The Co-C pair (Co on Cu's site and interstitial C) in Cu (Fm-3m) (108-site supercell, 1.77 Å apart, sharing 4 host neighbours, C beside 5 Cu) was studied in PBEsol on rescaled r2SCAN geometries (remark: not checked against measurements; the functionals find different magnetic states), where its binding energy (positive for attraction) equals 1.001 eV.
The Mn_Ru-H_i pair in Ru (P6₃/mmc, #194) (96-atom host supercell) was studied in PBEsol on rescaled r2SCAN geometries (remark: not checked against measurements; the functionals find different magnetic states), where its E_b of the most stable configuration found (E_b > 0 for attraction) equals 0.113 eV.